| Formula | Symmetry | Theory | Remark | Result |
|---|---|---|---|---|
| BaLaFeSnO₆ | Pc | DFT-PBEsol | not the ground state | shear modulus (Hill average) 68.31 GPa; Young's modulus (Hill average) 178.8 GPa; largest spin moment on one atom 3.862 μB; Poisson's ratio (Hill average) 0.308; longitudinal speed of sound in a polycrystal 5.961 km/s; transverse speed of sound in a polycrystal 3.138 km/s |
| Ni₅MgAs | P4/mmm | PET-OMat-S (machine-learned potential) | - | shear modulus (Hill average) 52.79 GPa; Young's modulus (Hill average) 140.8 GPa; elastic constant C11 180.2 GPa; elastic constant C12 115.8 GPa; elastic constant C13 122.9 GPa; elastic constant C33 183.7 GPa |
| TiOF₂ | P4/mmm | DFT (r2SCAN) | - | shear modulus (Hill average) 75.31 GPa; Young's modulus (Hill average) 192.6 GPa; elastic constant C11 318.5 GPa; elastic constant C12 22.28 GPa; elastic constant C13 31.41 GPa |
| Re₂GaC | C2/m | PET-OMAD-S (machine-learned potential) | - | shear modulus (Hill average) 81.31 GPa; Young's modulus (Hill average) 220.2 GPa; energy relative to the P63/mmc structure 23.69 meV/atom; Poisson's ratio (Hill average) 0.354; longitudinal speed of sound in a polycrystal 4.851 km/s; transverse speed of sound in a polycrystal 2.306 km/s |
| Zr2WAu | P4/mmm | MACE-MPA-0 (machine-learned potential) | - | shear modulus (Hill average) 51.96 GPa; Young's modulus (Hill average) 137.0 GPa; elastic constant C11 226.0 GPa; elastic constant C12 109.2 GPa; elastic constant C13 90.71 GPa; elastic constant C33 140.3 GPa |
| PtFePdNi | P2/m | SevenNet-0 (machine-learned potential) | - | shear modulus (Hill average) 48.21 GPa; Young's modulus (Hill average) 130.4 GPa; Poisson's ratio (Hill average) 0.352; longitudinal speed of sound in a polycrystal 4.077 km/s; transverse speed of sound in a polycrystal 1.946 km/s; elastic Debye temperature 273.2 K |
| Ta₂P | Pnma | PET-OMat-S (machine-learned potential) | - | shear modulus (Hill average) 89.38 GPa; Young's modulus (Hill average) 234.0 GPa; Poisson's ratio (Hill average) 0.309; longitudinal speed of sound in a polycrystal 4.861 km/s; transverse speed of sound in a polycrystal 2.557 km/s; elastic Debye temperature 338.5 K |
| MgCdHg₂S₄ | R3m | DFT-PBEsol | - | shear modulus (Hill average) 16.71 GPa; Young's modulus (Hill average) 45.85 GPa; elastic constant C11 88.78 GPa; elastic constant C12 49.29 GPa; elastic constant C13 42.54 GPa |
| Hg4S3Se | P3m1 | Stillinger-Weber (force field) | - | shear modulus (Hill average) 22.69 GPa; Young's modulus (Hill average) 60.85 GPa; elastic constant C11 96.06 GPa; elastic constant C12 50.37 GPa; elastic constant C13 45.43 GPa; elastic constant C33 100.2 GPa |
| Ti₈C₂N₃ | C2/m | PET-OMat-S (machine-learned potential) | - | shear modulus (Hill average) 93.96 GPa; Young's modulus (Hill average) 238.4 GPa; Poisson's ratio (Hill average) 0.269; longitudinal speed of sound in a polycrystal 7.880 km/s; transverse speed of sound in a polycrystal 4.432 km/s; elastic Debye temperature 641.5 K |
| Pd5AuIn4 | Immm | MACE-MPA-0 (machine-learned potential) | - | shear modulus (Hill average) 25.52 GPa; Young's modulus (Hill average) 69.98 GPa; Poisson's ratio (Hill average) 0.371; longitudinal speed of sound in a polycrystal 3.527 km/s; transverse speed of sound in a polycrystal 1.597 km/s; elastic Debye temperature 198.4 K |
| BeHgZn2S4 | R3m | PET-OMAD-S (machine-learned potential) | - | shear modulus (Hill average) 27.05 GPa; Young's modulus (Hill average) 72.17 GPa; elastic constant C11 108.3 GPa; elastic constant C12 47.75 GPa; elastic constant C13 48.61 GPa; elastic constant C33 152.9 GPa |
| Mg₂Fe₃Al | R3̄m | PET-OMat-S (machine-learned potential) | - | shear modulus (Hill average) 56.90 GPa; Young's modulus (Hill average) 141.0 GPa; elastic constant C11 171.2 GPa; elastic constant C12 58.15 GPa; elastic constant C13 44.95 GPa; elastic constant C33 171.9 GPa |
| Ti₄MnSe₈ | R3̄m | PET-OMat-S (machine-learned potential) | - | shear modulus (Hill average) 25.63 GPa; Young's modulus (Hill average) 63.72 GPa; elastic constant C11 98.58 GPa; elastic constant C12 21.63 GPa; elastic constant C13 23.29 GPa; elastic constant C33 52.82 GPa |
| HgSnSe | P3m1 | DFT-PBEsol | - | shear modulus (Hill average) 12.85 GPa; Young's modulus (Hill average) 33.68 GPa; elastic constant C11 48.24 GPa; elastic constant C12 9.84 GPa; elastic constant C13 28.04 GPa; elastic constant C33 43.22 GPa |
| CdTi₂C | R3̄m | PET-OMat-S (machine-learned potential) | - | shear modulus (Hill average) 66.85 GPa; Young's modulus (Hill average) 167.6 GPa; elastic constant C11 254.4 GPa; elastic constant C12 66.29 GPa; elastic constant C13 47.58 GPa; elastic constant C33 199.7 GPa |